First-principles data

Crystal, Symmetry, Case, Method, Remark, Result
rocksalt YSb, -, -, WC, -, density of states within about 0.2 eV of the Fermi level 0.146 states/eV per atom
BaNi2As2, C2/m, "(001) surface, 11.7 Å film", PBE, -, density of states within about 0.2 eV of the Fermi level 0.677 states/eV per atom
Al3TaTi2, "Pmmm, #47", -, PBEsol, -, density of states within about 0.2 eV of the Fermi level 0.640 states/eV per atom; shear modulus (Hill average) 76.71 GPa; Young's modulus (Hill average) 193.7 GPa
Sn2NiAg(10-10) surface, "P-3m1, #164", 10.8 Å thin film, LDA, "doubtful: the k-mesh, or the interpolation on it, may be too coarse", density of states within about 0.2 eV of the Fermi level 0.580 states/eV per atom